DFT results

| Formula | Space group | System | Functional | Remark | Result |
|---|---|---|---|---|---|
| CoZnO2 | P3m1 | - | DFT (PBEsol) | - | volume 11.5 Å³/atom |
| TiRhCoAl | P4mm | - | DFT (PBE) | - | formation energy -0.73 eV/atom |
| MnFe4Co5 | P2/m | - | DFT (PBEsol) | doubtful | volume 10.2 Å³/atom |
| Zr6FeTe2 | P-62m | +1.5% biaxial strain in the (0001) plane | PET-OMat-S (machine-learned potential) | - | volume 21.6 Å³/atom |